Simulation summary

| crystal | symmetry | case | experiment | theory | result |
|---|---|---|---|---|---|
| In3GaP4 | #160 | - | - | DFT-PBE | a 4.136 Å; length of lattice vector c 40.57 Å |
| InGa2As2Bi | #156 | Te replacing Bi (TeBi), site fraction 1/4 | - | DFT-PBE | a 4.301 Å; length of lattice vector c 10.82 Å; mean distance between the dopant and its 4 nearest neighbours 2.864 Å; change in cell volume per atom 0.240 % |
| FePt2Ni | #25 | - | FePt2Ni (ferronickelplatinum, P4/mmm): density = 15.39 g/cm³ (calculated from X-ray cell) | DFT-PBEsol | a 2.694 Å; cell parameter along the b axis 4.226 Å; length of lattice vector c 4.665 Å; crystal density 15.78 g/cm³; average nearest-neighbor distance 2.615 Å; average bond length from Pt to its 12 closest atoms 2.659 Å |
| In2AlAs2Sb | P3m1 | Mg substituting for In (next to 3 As and 1 Sb), under -1.6% of biaxial strain in the (0001) plane (on the ordered crystal's own axes), 12.5% Mg | - | DFT-PBEsol | a 4.240 Å; length of lattice vector c 10.73 Å; mean distance between the dopant and its 4 nearest neighbours 2.612 Å; change in cell volume per atom 0.317 % |